DFT results

According to r²SCAN, from the optical spectrum, Ta₂S (C2/m, #12) has an intraband plasma frequency of 2.77 eV. At the r²SCAN, from the optical spectrum level, α-MoSi₂ (I4/mmm, #139) shows an intraband plasma frequency of 2.31 eV. At the PBEsol, from the optical spectrum level, Y₂CoSi₂ (C2/m, #12) (wavelength: 1064, thickness: 10) shows an intraband plasma frequency of 2.09 eV. According to r²SCAN, from the optical spectrum, Nb₄FeSi (P4/mcc, #124) has an intraband plasma frequency of 2.00 eV.